{"formula": "amorphous indium zinc oxide with an atomic In:Zn ratio of 1:2", "case": "Zn atom (bonded to 4 O; 3.39 Å from the defect) at an O vacancy with one H 2.5 Å away (charge -1; as H on metal; the missing O was bonded to 1 In and 3 Zn; the metals nearest to the vacant site are In at 1.6 Å, Zn at 1.8 Å, Zn at 1.8 Å, Zn at 2.1 Å and In at 3.4 Å)", "xc": "r²SCAN", "remark": "such values missed their lab check; a learned potential made the glass; it may ionize in a larger cell; metals trap two of the electrons, and in HSE06 such forms are almost never as stable as charge +1", "⁶⁷Zn NQCC (C_Q) [MHz]": -10.2, "quadrupolar asymmetry parameter ηQ": 0.86}
{"formula": "amorphous indium zinc oxide with an atomic In:Zn ratio of 1:5", "case": "Zn atom (bonded to 3 O; to 4 O without the defect; 1.76 Å from the defect) at an O vacancy (charge 0; the missing O was bonded to 4 Zn; nearest metals Zn at 1.6 Å, Zn at 1.7 Å, Zn at 1.8 Å, Zn at 2.0 Å and Zn at 3.4 Å)", "xc": "LAK on r2SCAN geometries", "remark": "such values missed their lab check; a learned potential made the glass", "⁶⁷Zn NQCC (C_Q) [MHz]": -28.9}
{"formula": "amorphous gallium zinc oxide with an atomic Ga:Zn ratio of 1:1", "case": "Zn atom (bonded to 4 O; 3.30 Å from the defect) at an O vacancy holding one H (charge +1; as H on metal; the missing O was bonded to 2 Ga and 1 Zn; nearest metals Ga at 1.6 Å, Ga at 2.0 Å, Zn at 2.5 Å, Zn at 3.1 Å and Zn at 3.3 Å)", "xc": "HSE06 on r2SCAN geometries", "remark": "such values missed their lab check; a learned potential made the glass", "⁶⁷Zn NQCC (C_Q) [MHz]": -31.2}
{"formula": "amorphous Ga-Zn oxide (Ga:Zn = 1:5)", "case": "Zn atom (bonded to 4 O; 2.70 Å from the defect) at interstitial H (charge -1; as H on metal; nearest metals Zn at 1.5 Å, Zn at 2.0 Å, Zn at 2.7 Å, Zn at 2.8 Å and Zn at 3.0 Å)", "xc": "HSE06 on r2SCAN geometries", "remark": "such values missed their lab check; a learned potential made the glass; usually not the lowest form at this charge", "⁶⁷Zn NQCC (C_Q) [MHz]": 16.4}
{"formula": "amorphous gallium zinc oxide with an atomic Ga:Zn ratio of 1:2", "case": "Zn atom (bonded to 4 O; 3.07 Å from the defect) at an O vacancy with one H 2.4 Å away (charge -1; as H on metal; the missing O was bonded to 1 Ga and 3 Zn; the metals nearest to the vacant site are Zn at 1.6 Å, Ga at 1.8 Å, Zn at 2.0 Å, Zn at 2.5 Å and Zn at 3.5 Å)", "xc": "LAK on r2SCAN geometries", "remark": "such values missed their lab check; a learned potential made the glass; metals trap two of the electrons, and in HSE06 such forms are almost never as stable as charge +1", "⁶⁷Zn NQCC (C_Q) [MHz]": -24.0}